According to r2SCAN, RbAu2Tl2 (C2/m) has a V$_{zz}$(Rb) of -4.71 ×10²¹ V/m², a η$_{Q}$(Rb) of 0.48, an absolute value of eQV_zz/h at the rubidium nucleus of 15.2 MHz, a highest Rb NQR frequency of 7.89 MHz, a V$_{zz}$(Tl) of -9.54 ×10²¹ V/m² and a η$_{Q}$(Tl) of 0.23.